Simulation summary

Within transition-state theory on r2SCAN+rVV10, the reaction C2H3O2* + H2O → AcOH + OH* at a full inhibitor layer of acetic acid (bound by AcOH + OH* → C2H3O2* + H2O; 3.4 per nm²) on amorphous SiO2 with 4.1 OH per nm² (1.45 nm² cell, gas at 10 Pa) (remark: this method missed its lab check on layers' densities and losses; one patch of a glass that a learned potential made; the slab has a lower form) is found to have a Arrhenius activation energy of desorption of the gaseous product (250 °C) of 0.50 eV, a log10 of the prefactor of desorption of the gaseous product in s⁻¹ (250 °C) of 16.4 and a log10 of the rate constant of desorption of the gaseous product in s⁻¹ (250 °C) of 11.5.
The reaction [C2H3O2]* + Ru(tmm)(CO)3 → [C2H3O2]Ru(tmm)(CO)2* + CO (Ru(tmm)(CO)3 = tricarbonyl(trimethylenemethane)ruthenium) at a full inhibitor layer of acetic acid (bound by AcOH + OH* → C2H3O2* + H2O; 6.7 per nm²), less one molecule per cell, on amorphous HfO₂ with 6.7 OH/nm² (1.19 nm² cell, gas at 10 Pa) was studied in transition-state theory on rev-vdW-DF2//r2SCAN+rVV10 (remark: not checked against measurements; one patch of a glass that a learned potential made; with estimated vibrations), where its Arrhenius activation energy of desorption of the gaseous product (250 °C) equals 0.14 eV and its log10 of the rate constant of desorption of the gaseous product in s⁻¹ (250 °C) equals 12.6.